crystal; symmetry; case; method; remark; surface energy [J/m²]; lab value
Ba17HgSb6(BO3)6; P31m, trigonal; (2-1-12) face; r2SCAN; may be polar; 0.64; -
Li8Zn2As2Se3; R-3m, rhombohedral; (01-15) face; r2SCAN+rVV10; -; 0.46; -
ScVFe2; Fm-3m, cubic; (311) face; r2SCAN; -; 1.55; -
Zr2CN; P6_3/mmc, hexagonal; (10-11) face; r2SCAN; -; 2.14; -
Zr2Ta2W3O2; I4/mmm, tetragonal; (001) face; r2SCAN+rVV10; -; 2.64; -
SiO2; R-3c, rhombohedral; (01-12) face; r2SCAN; may be polar; 1.67; SiO2 (phase not stated): mean surface energy 0.287 J/m² (surface free energy in vacuo)
Sr16Sn7PoO32; P2/m; (001) surface; r2SCAN; -; 0.84; -
HfNi2Zn3; P6/mmm, hexagonal; (11-20) face, spin-restricted; r2SCAN; -; 1.68; -
HgAl2SnSe2S4; P-4, tetragonal; (001) face; r2SCAN+rVV10; -; 0.13; -
TiW4C5; P-6m2, hexagonal; (20-23) face; r2SCAN; -; 3.61; -
CsAlSe2; C2/c, monoclinic; (110) face; r2SCAN; -; 0.13; -
LaPrNi8Ru2; Pmm2, orthorhombic; (100) face; r2SCAN; -; 1.72; -
Li2ZnSiS4; Pc, monoclinic; (100) face; r2SCAN; -; 0.52; -
SrAl2O4; Pnma, orthorhombic; (011) face; r2SCAN; -; 1.25; -
Ti2SnO5; Cmcm, orthorhombic; (010) face; r2SCAN; -; 0.11; -
In3AlO6; R-3; (21-34) surface; r2SCAN; -; 1.37; -
SnGeTeS; P6_3mc, hexagonal; (10-10) face; r2SCAN; -; 0.25; -
Co2SiP; C2/m, monoclinic; (310) face, spin-restricted; r2SCAN; -; 1.75; -
Hf3Ta2Si3; P63/mcm; (0001) surface; r2SCAN; -; 2.37; -
TaRuSi; Pnma; (101) surface; r2SCAN; -; 2.60; -
K2Cd3Te4; Pm, monoclinic; (100) face; r2SCAN+rVV10; -; 0.29; -
MgHf7C4N4; R3m, rhombohedral; (01-12) face; LDA; -; 1.81; -
eta-AlF3; -; (110) face; r2SCAN; -; 0.91; -
Cu2Te3; C2/m, monoclinic; (20-1) face; rev-vdW-DF2; -; 0.41; -
CaCu3Ga; I4mm, tetragonal; (101) face; PBEsol; -; 0.98; -
Bi2W2O9; Cmc21; (100) surface; r2SCAN; may be polar; 2.06; -
Y4O3N2; Cmcm, orthorhombic; (131) face; r2SCAN; -; 1.24; -
MoSn15Ge16Si32; P-4, tetragonal; (001) face; r2SCAN; -; 1.04; -
MnRhGe; Pnma; (210) surface; r2SCAN; -; 1.46; -
ZrCuSb; F-43m, cubic; (100) face; r2SCAN; -; 0.44; -
Nb5WOs2; P3_121, trigonal; (11-22) face; r2SCAN; -; 3.10; -
pyrochlore Hg2Ta2O7; -; (211) face; r2SCAN+rVV10; -; 1.35; -